formula & system & method & average Sr–O(phosphoryl) bond length [Å] & d_avg(Sr–OH₂) [Å] & H-bond count with outer waters (solute as donor) & hydrogen-bond number NHB (donor: outer waters, acceptor: solute) \\
\hline
aqueous [Sr(C2H7O7P2)(H2O)6]⁺ & square antiprismatic, singlet, ligand bound by 2 phosphoryl O, protonated at alcohol O and phosphoryl O ×3; ligand, in any protonation state: 1-hydroxyethane-1,1-diphosphonate & B3LYP-D4/C-PCM with 12 explicit outer waters & 2.553 & 2.673 & 10 & 7 \\